Simulation summary

Compound & Symmetry & Functional & Result \\
\hline
Sn5Pr3 & Cmcm & DFT-r2SCAN & Fermi-level density of states g(EF) in the presence of SOC 0.63 per eV per atom \\
BiLa3O2 & I4/mmm & DFT-r2SCAN & Fermi-level density of states g(EF) in the presence of SOC 0.63 per eV per atom \\
Ag3SbTe4 & Pmn21 & r2SCAN+rVV10 & Fermi-level density of states g(EF) in the presence of SOC 0.05 per eV per atom \\
Ni2Ti2Hf & P4/mbm & DFT-r2SCAN & Fermi-level density of states g(EF) in the presence of SOC 0.95 per eV per atom; spin-orbit-corrected cohesive energy E_coh 5.17 eV atom⁻¹ \\